Simulation summary

With transition-state theory on r²SCAN+rVV10 (no better than guessing on published processes), we obtain for the initial uptake of MoCl5 after the inhibitor 1-hexene (100 Pa; a full layer wherever it stays) on bare W(110) versus amorphous Si3N4 with 4.3 NH2 and 4.3 NH per nm² (precursor at 10 Pa) (remark: this method missed its lab check on sticking probabilities; first steps on ideal surfaces, not a film's selectivity; one patch of a glass that a learned potential made; the slab has a lower form; this approach missed its lab check on selectivity; uptake on Si3N4 may be too high; uptake on W(110) is rough) a lg of the substrate-to-substrate uptake rate ratio, W(110) divided by Si3N4, T = 250 °C of 0.0, a lg of the substrate-to-substrate uptake rate ratio, W(110) divided by Si3N4, T = 400 °C of 0.1 and a lg of the substrate-to-substrate uptake rate ratio, W(110) divided by Si3N4, T = 550 °C of 0.5.